Computed values

LAK on r2SCAN geometries gives an O atom (bonded to 3 In and 1 Ga; 3.57 Å from the defect) at interstitial H (charge -1; as a hydroxyl; nearest metals Ga at 2.5 Å, Ga at 2.6 Å, In at 2.8 Å, Ga at 3.1 Å and Ga at 3.1 Å) in amorphous In-Ga-Zn oxide (In:Ga:Zn = 2:1:1) (remark: such values missed their lab check; a learned potential made the glass; it may ionize in a larger cell; metals trap two of the electrons, and in HSE06 such forms are almost never as stable as charge +1; includes a lasting rearrangement of the glass) a ¹⁷O quadrupole coupling constant (C_Q) of -3.04 MHz.

transition-state theory on r2SCAN+rVV10 gives the reaction [C4H10O3Si]H* + HfCp(NMe2)3 → [C4H10O3Si]Hf(C5H5)(NMe2)2* + HNMe2 (HfCp(NMe2)3 = (cyclopentadienyl)tris(dimethylamido)hafnium) at a full inhibitor layer of butyltrihydroxysilane (bound by Si(nBu)(OH)3 + NH2* → SiC4H11O3* + NH3; 3.4 per nm²), less one molecule per cell, on a-Si3N4 surface bearing 4.3 NH2 groups and 4.3 NH groups per nm² (at a gas pressure of 10 Pa, in a 1.16 nm² simulation cell) (remark: not checked against measurements; its edge-sharing tetrahedra may be unusually reactive; one patch of a glass that a learned potential made; the reference layer relaxed to a lower form; the slab has a lower form; with estimated vibrations) a log10 of the pre-exponential factor for the reaction from the adsorbed state in s⁻¹ at 250 °C of 11.2, a decadic logarithm of the rate coefficient in s⁻¹ for reaction out of the adsorbed state at 250 °C of 11.6, a common logarithm of the rate coefficient for the reverse process (per second) at 250 °C of 7.5 and a base-10 logarithm of the reactive sticking coefficient, 250 °C of 0.0.

r2SCAN+rVV10 gives a 180° ferroelectric domain wall lying in the (21-30) plane of wurtzite AlP (IDB*-type boundary kinked every 2½ cells, advancing by displacement of its kinks, biaxially strained by +3% in the plane normal to the polar axis) (remark: this method missed its lab check) an excess length normal to the domain wall of 7 pm.

PBE0-D3(BJ)/SMD//B3LYP-D4 predicts that aqueous Si–N bond cleavage by HF at a SiH-NH corner site of the Si4(NH)6 cage model of silicon nitride (other corners H-terminated) (associative pathway, 3 additional explicit waters, etchant concentration 1 mol/L) (remark: this method missed its lab check; ωB97M-V's Si-N barriers are far below those from measured etch rates) has a maximum Gibbs energy rise from the reactants or any minimum to a later transition state at 25 °C of 21.7 kJ/mol and a log10 of the per-bond transition state theory rate in s⁻¹ at 25 °C in 1 M etchant of 9.0.

rev-vdW-DF2 predicts that an ordered monolayer of the thiol C11H24S (R-SH → RS* + H*, R = undecyl, H* on a surface anion) on adsorbate-free monoclinic HfO2(001) surface (remark: not checked against measurements; a small difference, which magnifies errors; at one density or more, includes a rearrangement of the surface) has an energy change per molecule added on taking the packing density from 2.53 to 3.79 per nm² (negative if energy is released) of -2.4 eV.

binary-encounter-Bethe (BEB) theory on Hartree-Fock orbitals with an ωB97M-V threshold gives gaseous Ga(iPr)2 (name: diisopropylgallium) (remark: not checked against measurements) a ⟨σ_ion v⟩ for Maxwellian electrons at kT_e = 2 eV of 1e-15 m³/s, a ⟨σ_ion v⟩ for Maxwellian electrons at kT_e = 3 eV of 5.7e-15 m³/s, a ⟨σ_ion v⟩ for Maxwellian electrons at kT_e = 5 eV of 3e-14 m³/s and a ⟨σ_ion v⟩ for Maxwellian electrons at kT_e = 10 eV of 1.4e-13 m³/s.

PBEsol on HSE06 geometries predicts that C substituting for Al next to a vacant O site in alpha-alumina in R-3c (charge 0, spin 1/2, about C1 symmetry, nucleus: O with 1 C at 1.47 Å and 3 Al at 1.94 to 2.13 Å, 1.47 Å from the atom with the most spin) (remark: this charge is never the stable one) has a ¹⁷O isotropic hyperfine coupling constant of -4.76 MHz, an A_dip(¹⁷O) (A∥ = A_iso + 2A_dip) of -8.38 MHz, a ¹⁷O quadrupole coupling constant of -8.28 MHz and a site spin magnetisation (Voronoi-cell integration) of 0.047 electrons.

transition-state theory on HSE06-D3(BJ)//r2SCAN+rVV10 with a CCSD(T) cluster correction predicts that the etch step (*O)3SiF + H2S(g) → (*O)2SiF(SH) + *OH (H2S breaking the Si-O back bond) on α-cristobalite SiO2(101) with 4.9 single silanols per nm² (1.63 nm² cell) (remark: r2SCAN+rVV10 missed its lab check on barriers) has a log10 of the elementary-step rate per free surface site in s⁻¹ from the gas at p = 1 Torr and T = 25 °C of -27.7, a log10 of the elementary-step rate per free surface site in s⁻¹ from the gas at p = 1 Torr and T = 250 °C of -15.0, a log10 of the elementary-step rate per free surface site in s⁻¹ from the gas at p = 1 Torr and T = 600 °C of -8.1, a log10 of the rate constant in s⁻¹ for reaction from the adsorbed state at 25 °C of -25.1, a log10 of the rate constant in s⁻¹ for reaction from the adsorbed state at 250 °C of -9.4 and a log10 of the rate constant in s⁻¹ for reaction from the adsorbed state at 600 °C of -1.0.

RPBE gives Co_4 on clean Ti-terminated TiN(111) (lowest-energy isomer identified, without surface reaction) (remark: the same calculation in r2SCAN+rVV10 missed its lab check; the slab's magnetism may be an artefact) a cluster binding energy per atom vs. separated adatoms on the surface (positive = bound) of 0.14 eV, a detachment energy of one atom to an isolated adatom of 0.25 eV, a ΔE per atom relative to bulk metal of 0.25 eV, a per-atom atomization energy of the supported cluster, to free atoms and the bare surface of 4.10 eV and an E_frag (2 + 2 atoms, fragments adsorbed) of 0.39 eV.

ωB97M-V//r2SCAN+rVV10 gives GeCl4 on the hydroxylated (001) facet of anatase-phase TiO2 carrying 4.7 terminal OH groups per nm² (0.78 intact molecules per nm²) (remark: not checked against measurements; the real surface's reconstruction is left out) an electronic adsorption energy ΔE_ads, exothermic negative of -0.53 eV.

LAK predicts that LaNi4B in P6/mmm (r2SCAN structure) has a resistivity–mean free path product for transport along a, constant-λ approximation of 30.9 ×10⁻¹⁶ Ω m², a product of bulk resistivity and electron mean free path for current along c, with constant mean free path of 8.82 ×10⁻¹⁶ Ω m² and a resistivity times electron mean free path (same λ for all states, from the directional mean of the conductivity) of 16.8 ×10⁻¹⁶ Ω m².

r2SCAN on r2SCAN+rVV10 geometries gives the reaction Si-H + HF → Si-F + H2 of one molecule with one Si-H bond in hydrogenated amorphous silicon-carbon alloy (a-SiC:H) with 42 at.% H (model composition Si40C44H60) (cleavage of one typical 1.48 Å bond between the attacked Si (bonded to 1 H, 3 C) and H (bonded to 1 Si)) (remark: barely checked against measurements; the glass is a bond-switching model; probably about 0.2 eV too low, to judge by coupled cluster on molecules) a TS energy (relative to the isolated molecule and bare glass) of 1.61 eV and an activation energy relative to the molecule's lowest-energy state next to the bond of 1.83 eV.

a mean-field microkinetic model on rev-vdW-DF2 (worse than guessing on published processes) predicts that thermal ALD of Mo3Si on Si-terminated Mo3Si(110) using Mo(N(CH3)2)4 followed by SiH3N(CH3)2 (doses: 10 Pa for 2 s then 100 Pa for 10 s, with 5 s purges) (remark: this model missed its lab check; growth from the precursor alone may be false; the model has no sink for the precursor's carbon, so any that stays limits growth; saturation is unsure, as dense layers rebuild the surface; no growth of Mo3Si, with solid C favoured; that may be false, as this functional puts deposition too far uphill; the precursor alone deposits more if its residues can form a compound) has a net growth per cycle (GPC) of Mo at 200 °C of 0.13 atoms/nm² and a net growth per cycle (GPC) of Si at 200 °C of 0.27 atoms/nm².

a collision-limit estimate on r2SCAN-D4//PBE0-D3(BJ) predicts that the gas-phase reaction WOF4(NH3) → WOF4 + NH3 (remark: not checked against measurements) has a common logarithm of an upper bound on the high-pressure-limit rate constant in s⁻¹ at 200 °C of 6.3, a common logarithm of an upper bound on the high-pressure-limit rate constant in s⁻¹ at 300 °C of 8.2 and a common logarithm of an upper bound on the high-pressure-limit rate constant in s⁻¹ at 400 °C of 9.5.

RPBE//r2SCAN+rVV10 predicts that the reaction CH3* + H* → CH4(g) (recombinative desorption) at two neighbouring top atoms (Si-CH3 and Ge-H) on H-terminated Si(111) except at the reaction site (surface supercell of 1.15 nm²) (remark: r2SCAN+rVV10 missed its lab check on barriers; a state with two lone dangling bonds may have a lower, spin-polarized form) has an activation barrier of 2.65 eV and a reverse reaction barrier relative to the adsorbed product state of 1.21 eV.

a collision-limit estimate on r2SCAN-D4//PBE0-D3(BJ) gives the gas-phase reaction BF2Cl → BFCl + F (remark: not checked against measurements) a common logarithm of an upper bound on the high-pressure-limit rate constant in s⁻¹ at 200 °C of -57.8, a common logarithm of an upper bound on the high-pressure-limit rate constant in s⁻¹ at 300 °C of -44.7 and a common logarithm of an upper bound on the high-pressure-limit rate constant in s⁻¹ at 400 °C of -35.4.

r2SCAN-D4//ωB97X-D3(BJ) gives the gas-phase dissociative ionization e⁻ + Mo(O)EtCl → Mo(O)Et⁺ (rearranged) + Cl + 2 e⁻ (remark: not checked against measurements; a ground state's spin is unsure) a thermochemical reaction threshold ΔE(0 K) of 11.90 eV.

ωB97M-V//r2SCAN+rVV10 gives the reaction NH3(g) → NH2* + H* (dissociative adsorption; NH2 goes to the Ga atom and H to the N atom) at two bonded surface atoms (bare Ga and bare N) on clean GaN(10-10) with one Sc atom substituted at the nearest same-type surface site not bonded to the reaction site (surface supercell of 1.32 nm²) (remark: r2SCAN+rVV10 missed its lab check on barriers) a saddle-point energy relative to the separated reactants of -0.56 eV and a reverse activation energy of 2.38 eV.

binary-encounter-Bethe (BEB) theory on Hartree-Fock orbitals with an ωB97M-V threshold gives gaseous [ZnF2]2 (name: zinc difluoride dimer) (remark: not checked against measurements; its ionization threshold is unsure) a peak value of the total electron ionisation cross-section Q_ion of 9.01 Å² and an electron energy at the ionization cross section maximum of 133 eV.

transition-state theory on RPBE//r2SCAN+rVV10 predicts that the reaction SiH2Cl2(g) → SiHCl2* + H* (dissociative adsorption) at facing atoms of two dimer rows (bare Si and bare Si) on clean Si(001)-2×1 (2.36 nm² cell) (remark: r2SCAN+rVV10 missed its lab check on barriers; a state with two lone dangling bonds may have a lower, spin-polarized form) has a common logarithm of the barrier-crossing frequency per free site, in s⁻¹, from the gas at 1 Torr and 400 °C of -4.0, a common logarithm of the barrier-crossing frequency per free site, in s⁻¹, from the gas at 1 Torr and 600 °C of -2.8, a common logarithm of the barrier-crossing frequency per free site, in s⁻¹, from the gas at 1 Torr and 800 °C of -2.0 and a common logarithm of the barrier-crossing frequency per free site, in s⁻¹, from the gas at 1 Torr and 1000 °C of -1.4.

optB88-vdW//r2SCAN+rVV10 predicts that HfCl4 adsorbed on a full inhibitor layer of (dimethylamino)trimethylsilane (bound by SiMe3(NMe2) + H* → SiC3H9* + C2H7N; 2.5 per nm²), less one molecule per cell, on amorphous Si2N2O with 1.7 NH2, 3.4 OH and 3.4 NH per nm² (1.18 nm² cell) (remark: not checked against measurements; one patch of a glass that a learned potential made; the slab has a lower form) has a molecular ΔE_ads (negative for binding) of -1.10 eV.

DFT (r2SCAN) gives H_i in a-In2O3 (q = -1, H–In = 1.75 and 2.08 Å, nearest O at 2.59 Å from H) (remark: a learned potential made the glass; this method's wavenumbers just missed their lab check) a maximum harmonic vibrational wavenumber of H of 1694 1/cm and a Bader charge of H of -0.39 e.

hybrid DFT (HSE06) predicts that O vacancy with added N near the amorphous HfO2/amorphous In2O3 interface (in the amorphous HfO2, 5.4 Å away from interface 1) (remark: one site in one model; a nearby site is lower; a lower state of another sort isn't counted; a lower structure may be missing; not checked against measurements) has an energy gain on capture of a free N atom (positive if bound), Fermi level at the a-In2O3 conduction band minimum of 3.68 eV.

DFT (r2SCAN) predicts that Sc-doped wurtzite AlN with Sc on 8.33% of cation sites ((0001) growth plane, +2% biaxial strain, disorder represented by a single quasi-random Al44Sc4N48 supercell) (remark: not checked against measurements) has a longitudinal sound velocity v_33^D of 10.06 km/s.

r2SCAN+rVV10 with PBEsol's Born charges and ε∞ gives Sn-substituted perovskite BaTiO3 (4 Sn on Ti sites per 8 formula units) (one quasi-random cell, stress-free, space group Cc, pseudocubic axes a ≤ b ≤ c, single domain at 0 K and fixed strain) (remark: this method missed its lab check) a mean static dielectric constant ε_0 of 27.6, a static dielectric constant along a of 29.0, a b-axis static dielectric constant of 26.8 and a static permittivity parallel to the c axis of 26.8.

B2GP-PLYP-D3(BJ)//ωB97X-D3(BJ) predicts that the gas-phase dissociation InMe(OH)2 → InMe(OH) + OH (remark: not checked against measurements) has an energy required to break the bond at T = 0 K of 3.71 eV.

DFT (PBEsol) predicts that a single Rh adatom on Rh(111) with Pt in a quarter of its top layer (remark: functionals disagree on its spin; the added element's arrangement is assumed) has a shortest distance to an Rh atom at the transition state of the lowest-barrier hop of 2.37 Å, a z_TS − z_top(clean) for the lowest-barrier hop of 1.90 Å, a net Bader charge at the saddle point of the lowest-energy hopping path of 0.07 e and an absolute Hirshfeld spin moment of the adatom at the saddle point of the easiest hop of 0.00 μB.

DFT (r2SCAN) predicts that the Σ9 (114)[1-10] symmetric tilt grain boundary in bcc W (loading along the GB normal at 0 K, no Poisson relaxation, 34-site bicrystal cell, narrowest dimension 4.5 Å, GB separation 13 Å, cutoff 450 eV, strain from clean bicrystal length L_0, σ > 0 in tension) has a normal stress under 0% tensile strain of 0.0 GPa, a normal stress under 3% tensile strain of 11.7 GPa, a normal stress under 6% tensile strain of 21.3 GPa, a normal stress under 9% tensile strain of 28.8 GPa, a normal stress under 12% tensile strain of 33.5 GPa and a normal stress under 13.5% tensile strain of 34.2 GPa.

PBE0-D3(BJ)//ωB97X-D3(BJ) gives the gas-phase dissociative electron attachment e⁻ + C2F5Cl → CF2ClCF2⁻ (as loosely held pieces) + F (parent molecule: chloropentafluoroethane) (remark: not checked against measurements) a thermochemical reaction threshold ΔE(0 K) of 2.84 eV.

RPBE//rev-vdW-DF2 gives the loss of one H atom from adsorbed CH3NHCH2 to the Co(0001) surface, leaving CH3NHCH* and H* an E_a from the adsorbed reactant of 0.58 eV.

r2SCAN ΔSCF on HSE06 geometries predicts that a Si atom (bonded to 1 O at 1.65 Å and 3 Si at 2.34 to 2.51 Å; 1.1 Å into the Si from the interface) in a stack of Si4O5N2 on (001) silicon (remark: atoms' shifts narrowly missed their lab check; one small model of the interface; the frozen core made Si's shifts 12% too large in test molecules) has a Si 2p core-electron binding energy shift (ΔCEBE), with the average inside the silicon set to zero of 1.05 eV.

binary-encounter-Bethe (BEB) theory on Hartree-Fock orbitals with an ωB97M-V threshold gives gaseous As(SiH3)3 (name: tris(silyl)arsine) (remark: not checked against measurements) a ⟨σ_ion v⟩ for Maxwellian electrons at kT_e = 2 eV of 5.8e-16 m³/s, a ⟨σ_ion v⟩ for Maxwellian electrons at kT_e = 3 eV of 4.6e-15 m³/s, a ⟨σ_ion v⟩ for Maxwellian electrons at kT_e = 5 eV of 2.8e-14 m³/s and a ⟨σ_ion v⟩ for Maxwellian electrons at kT_e = 10 eV of 1.4e-13 m³/s.